1. post-perovskite CaPtO3 (130) surface: DFT (r2SCAN) ionization potential 4.27 eV